{"formula": "monoclinic HfO2", "sg": "P21/c", "case": "vacancy of Hf, net spin 1 μB at charge +1 and 0 μB at charge 0", "xc": "HISS", "remark": "the same atoms are lower as another defect; this method missed its lab check", "ε(0/+1) − E_v [eV]": 1.26, "E_c − ε(0/+1) [eV]": 5.31}